Simulation summary

Task: estimate the DFT-r2SCAN result for the (10-10) surface of La2AsTe (R-3m) (11.4 Å film).
Answer: work function Φ 3.29 eV

Q: What does DFT-PBEsol give for a neutral antimony monovacancy (VSb) (next to 1 Al and 3 Ga) in triclinic InGa$_3$AlSb$_5$ (P1, no. 1) (30-atom cell, from the pure elements) (remark: doubtful)?
A: The ΔE$_f$ is 2.93 eV.

Q: What does DFT-HSE06 give for tetragonal YScZnIn (P4$_2$/mmc, no. 131)?
A: The D(E) averaged from about 0.4 eV below to about 0.4 eV above E$_F$ is 0.521 states/eV per atom, the G$_H$ is 37.28 GPa, the VRH Young's modulus is 94.45 GPa, the single-crystal elastic constant C11 is 136.1 GPa, the single-crystal elastic constant C12 is 10.02 GPa and the single-crystal elastic constant C13 is 57.41 GPa.

Q: What does DFT-r2SCAN give for triclinic SrHf$_{14}$Si$_9$ (P1, no. 1) (far pair)?
A: The d$_{min}$(Sr–Sr) is 4.913 angstrom.

Task: estimate the MACE-MPA-0 (machine-learned potential) result for a neutral antimony antisite on the tellurium site (SbTe) in tetragonal USbTe (P4/nmm, no. 129) (24-atom cell, from the pure elements).
Answer: ΔE$_f$ 0.91 eV

Task: estimate the DFT-HSE06 result for a neutral arsenic monovacancy (VAs) in orthorhombic InGa$_2$N$_2$As (Imm2, no. 44) (30-atom cell).
Answer: D(E) averaged from about 0.4 eV below to about 0.4 eV above E$_F$ 0.096 states/eV per atom

Q: What does PET-OMat-S (machine-learned potential) give for In4AlP4Sb (Imm2)?
A: The bulk modulus B is 57 GPa.

Q: What does DFT-r2SCAN give for a neutral tantalum antisite on the vanadium site (Ta$_\text{V}$) in orthorhombic V$_2$TaNbO$_8$ (Immm, no. 71) (36-atom cell)?
A: The average outward breathing displacement of the defect's nearest neighbours is -0.035 angstrom and the maximum atomic displacement in the host lattice is 0.127 angstrom.

Q: What does DFT-r2SCAN give for rhombohedral TiMo$_7$ (R$\bar{3}$m, no. 166)?
A: The D(E) averaged from about 0.4 eV below to about 0.4 eV above E$_F$ is 0.507 states/eV per atom.

Task: estimate the DFT-PBEsol result for Ti substituting for V (site 2 of 2) in HfV2MoO10 (Pmn21) (1 in 4) (remark: doubtful).
Answer: net spin magnetisation per cell 0.315 μB and highest spin magnetic moment among all atomic sites 0.055 μB

Q: What does DFT-r2SCAN give for the (010) surface of LaAsS (Pnma) (5.9 Å film)?
A: The work function Φ is 4.14 eV.

Task: estimate the v2-sregTM result for a 2D sheet of triclinic AgBSe$_2$ (P$\bar{1}$, no. 2) (1 layer).
Answer: theoretical lowest direct bandgap 1.798 eV

Task: estimate the MACE-MPA-0 (machine-learned potential) result for the (100) surface of ScRuCoP2 (I-4m2) (7.6 Å film).
Answer: γ$_{surf}$ 1.60 J/m2

Task: estimate the DFT-PBEsol result for tetragonal BaGeP$_2$ (I$\bar{4}$2d, no. 122).
Answer: average electron effective mass 0.33 m₀

Task: estimate the PET-OMAD-S (machine-learned potential) result for YGa3 (R-3m).
Answer: formation energy per atom -0.58 eV per atom

Q: What does DFT-PBEsol give for tetragonal BaAl$_2$S$_4$ (I422, no. 97)?
A: The G$_H$ is 21.10 GPa, the VRH Young's modulus is 53.05 GPa, the single-crystal elastic constant C11 is 58.90 GPa, the single-crystal elastic constant C12 is 18.72 GPa and the single-crystal elastic constant C13 is 18.94 GPa.

Q: What does DFT-HSE06 give for tetragonal MgTaPt$_2$ (P4/mmm, no. 123)?
A: The theoretical band-gap energy is 0.00 eV.

Q: What does r2SCAN+rVV10 give for rhombohedral Tl$_2$ZrBr$_6$ (R$\bar{3}$, no. 148)?
A: The average electron effective mass is 1.54 m₀.

Q: What does r2SCAN+rVV10 give for indium replacing titanium (InTi) in orthorhombic W$_2$TiMoTe$_8$ (Pmm2, no. 25) (1 in 4)?
A: The D(E) averaged from about 0.4 eV below to about 0.4 eV above E$_F$ is 0.378 states/eV per atom.

Task: estimate the DFT-r2SCAN result for iron replacing palladium (FePd) (site 1 of 3) in monoclinic Pd$_3$Ni (C2/m, no. 12) (1 in 24) (remark: doubtful: it includes the strain energy of another functional's geometry).
Answer: ΔE$_{sub}$ -0.85 eV

Task: estimate the DFT-r2SCAN result for a neutral fluorine monovacancy (VF) in cubic Rb$_2$CdNiF$_6$ (Fm$\bar{3}$m, no. 225) (30-atom cell) (remark: not the ground state).
Answer: net spin magnetisation per cell 5 μB and highest spin magnetic moment among all atomic sites 1.743 μB

Q: What does MACE-MPA-0 (machine-learned potential) give for a neutral Y vacancy (next to 2 Al and 4 S) in Y4AlS3 (Cmmm) (32-atom cell, from the pure elements)?
A: The ΔE$_f$ is 1.93 eV.

Task: estimate the rev-vdW-DF2 result for Ta2Mo4B3C (Amm2) (remark: doubtful: it includes the strain energy of another functional's geometry).
Answer: formation energy per atom -0.28 eV per atom

Q: What does DFT-HSE06 give for the (100) surface of CaNiSb2 (P4/nmm) (4.3 Å film) (remark: doubtful)?
A: The D(E) averaged from about 0.2 eV below to about 0.2 eV above E$_F$ is 0.370 states/eV per atom.